## L10 FeNi, substitutional Pd on the Fe site ($\mathrm{Pd_{Fe}}$), x_Pd = 25%
MN15-L results
mean density of states in a window of roughly ±0.4 eV centred on E$_F$: 0.578 states/eV per atom
spin polarization ratio near the Fermi energy: -58.72 %
total spin magnetic moment of the cell: 12.55 μ_B
largest on-site spin moment: 3.242 μ_B

## rhombohedral Hf-Mo-Cr compound Hf$_2$Mo$_3$Cr (space group R-3m), neutral antisite Mo on the Cr sublattice ($\mathrm{Mo_{Cr}}$), 24 atoms/cell
r2SCAN results
mean density of states in a window of roughly ±0.4 eV centred on E$_F$: 0.566 states/eV per atom